* Al3In9P2Sb10 [Cm, monoclinic]: BEEF-vdW (remark: doubtful: it includes the strain energy of another functional's geometry) mixing energy relative to In6PSb5 and Al6PSb5 in the Pmm2 structure 5.766 meV atom⁻¹